Calculations on an O atom (neighbours Zn at 1.98 Å (which has 5 O), In at 2.14 Å (6 O), In at 2.22 Å (4 O), In at 2.35 Å (6 O); 3.53 Å from the defect) at an O vacancy (charge 0; the missing O was bonded to 1 In, 1 Ga and 1 Zn; nearest metals In at 1.8 Å, Ga at 2.0 Å, Zn at 2.2 Å, In at 3.3 Å and In at 3.5 Å) in a-In–Ga–Zn–O with cation ratio In:Ga:Zn = 2:3:1 (broadening width 1 eV, energies corrected to reproduce the experimental peak in ZnO) with r²SCAN with a full core hole (remark: not checked against measurements; a learned potential made the glass; includes a lasting rearrangement of the glass) yield an O K-edge XAS peak cross-section (1st of 2 peaks) of 1.18 Mb and an O K-edge absorption cross section at the 2nd of 2 peaks of 0.67 Mb. Calculations on an O atom (of a hydroxyl; neighbours Zn at 1.94 Å (which has 4 O), Zn at 1.99 Å (5 O), Zn at 2.07 Å (5 O); H at 0.991 Å; 0.99 Å from the defect) at interstitial H (charge +1; as a hydroxyl; nearest metals Zn at 2.3 Å, Zn at 2.4 Å, Zn at 2.5 Å, Ga at 2.8 Å and Zn at 2.8 Å) in a-In–Ga–Zn–O with cation ratio In:Ga:Zn = 1:3:6 (broadening width 1 eV, energies corrected to reproduce the experimental peak in ZnO) with r²SCAN with a full core hole (remark: not checked against measurements; a learned potential made the glass) yield an O K-edge XAS peak cross-section (1st of 2 peaks) of 1.39 Mb and an O K-edge absorption cross section at the 2nd of 2 peaks of 1.21 Mb. Calculations on an O atom (neighbours Zn at 2.04 Å (which has 4 O), In at 2.17 Å (5 O), In at 2.18 Å (5 O), In at 2.50 Å (5 O); 2.21 Å from the defect) at an O vacancy (charge +2; the missing O was bonded to 3 In and 1 Zn; nearest metals Zn at 2.1 Å, In at 2.4 Å, In at 2.5 Å, In at 3.0 Å and Zn at 3.7 Å) in In-Zn-O in the amorphous phase (In:Zn at. ratio 2:1) (broadening width 1 eV, energies corrected to reproduce the experimental peak in ZnO) with LAK with a full core hole on r²SCAN geometries (remark: not checked against measurements; a learned potential made the glass; includes a lasting rearrangement of the glass) yield an O K-edge XAS peak cross-section (1st of 3 peaks) of 0.95 Mb, an O K-edge absorption cross section at the 2nd of 3 peaks of 0.80 Mb and an O K-edge XANES peak cross-section (peak 3 of 3) of 0.59 Mb. With r²SCAN with a full core hole, we obtain for an O atom (neighbours Ga at 1.86 Å (which has 5 O), Ga at 1.86 Å (3 O), Ga at 2.16 Å (5 O); 3.13 Å from the defect) at an O vacancy (charge 0; the missing O was bonded to 1 In and 2 Ga; nearest metals Ga at 1.4 Å, Ga at 1.5 Å, In at 2.3 Å, In at 3.3 Å and In at 3.7 Å) in a-InGaZnO4 (cooling rate 270 K/ps) (broadening width 1 eV, energies corrected to reproduce the experimental peak in ZnO) (remark: not checked against measurements; a learned potential made the glass; includes a lasting rearrangement of the glass) an O K-edge XAS peak cross-section (1st of 2 peaks) of 1.01 Mb and an O K-edge absorption cross section at the 2nd of 2 peaks of 0.93 Mb. With LAK with a full core hole on r²SCAN geometries, we obtain for an O atom (neighbours Zn at 2.02 Å (which has 4 O), Zn at 2.03 Å (4 O), In at 2.10 Å (5 O), In at 2.23 Å (5 O)) in amorphous In-Zn oxide (In:Zn = 1:5) (defect-free, quenched sample 4, 1 eV broadening, energy scale calibrated to ZnO's measured peak) (remark: not checked against measurements; a learned potential made the glass) an O K-edge XAS peak cross-section (1st of 4 peaks) of 0.96 Mb, an O K-edge absorption cross section at the 2nd of 4 peaks of 0.73 Mb, an O K-edge XANES peak cross-section (peak 3 of 4) of 0.48 Mb and an O K-edge XAS peak cross-section (peak 4 of 4) of 0.40 Mb. With LAK with a full core hole on r²SCAN geometries, we obtain for an O atom (neighbours Zn at 2.00 Å (which has 4 O), Zn at 2.06 Å (4 O), In at 2.24 Å (6 O), In at 2.29 Å (6 O)) in In-Zn-O in the amorphous phase (In:Zn at. ratio 1:1) (defect-free quenched configuration #6, spectral broadening 1 eV, measured ZnO peak used as the energy calibration standard) (remark: not checked against measurements; a learned potential made the glass) an O K-edge XAS peak cross-section (1st of 3 peaks) of 1.34 Mb, an O K-edge absorption cross section at the 2nd of 3 peaks of 0.66 Mb and an O K-edge XANES peak cross-section (peak 3 of 3) of 0.44 Mb. Calculations on an O atom (neighbours Ga at 1.85 Å (which has 4 O), Zn at 1.99 Å (3 O), Zn at 2.07 Å (3 O), Zn at 2.10 Å (4 O); 2.45 Å from the defect) at an O vacancy (charge 0; the missing O was bonded to 1 Ga and 3 Zn; nearest metals Ga at 1.4 Å, Zn at 1.7 Å, Zn at 1.7 Å, Zn at 2.3 Å and Zn at 3.3 Å) in amorphous In-Ga-Zn oxide (In:Ga:Zn = 1:1:2) (1 eV broadening, energy scale calibrated to ZnO's measured peak) with r²SCAN with half a core hole (remark: not checked against measurements; a learned potential made the glass) yield a σ_peak of the O K-edge absorption (single peak) of 1.19 Mb. Calculations on an O atom (neighbours Zn at 1.82 Å (which has 3 O), Zn at 1.93 Å (4 O), Zn at 1.95 Å (5 O); 3.61 Å from the defect) at an O vacancy (charge +2; the missing O was bonded to 2 Ga and 2 Zn; nearest metals Zn at 2.1 Å, Ga at 2.5 Å, Ga at 2.6 Å, Ga at 2.6 Å and Zn at 2.7 Å) in amorphous Ga-Zn oxide (Ga:Zn = 1:2) (1 eV broadening, energy scale calibrated to ZnO's measured peak) with r²SCAN with half a core hole (remark: not checked against measurements; a learned potential made the glass) yield an O K-edge XAS peak cross-section (1st of 4 peaks) of 0.95 Mb, an O K-edge absorption cross section at the 2nd of 4 peaks of 0.88 Mb, an O K-edge XANES peak cross-section (peak 3 of 4) of 0.62 Mb and an O K-edge XAS peak cross-section (peak 4 of 4) of 0.52 Mb.